DFT results

crystal; space group; system; theory; calculated smallest direct gap [eV]
HgBaRbAs; F-43m; -; DFT-HSE06; 1.492
CdGePSb; I212121; on the lattice of CdGePAs; DFT-HSE06; 0.932